quartz (silicon(IV) oxide) (space group P3221), vanadium incorporated on the Si sublattice, charge -1, spin 1, about C2 symmetry, nucleus: Si with 4 O at 1.58 to 1.63 Å, 3.16 Å from the atom with the most spin, mean of 2 alike, the higher in isotropic coupling's size of 2 such; PBEsol on HSE06 geometries; spin-up minus spin-down electron count in the atom's Voronoi cell 0.007 electrons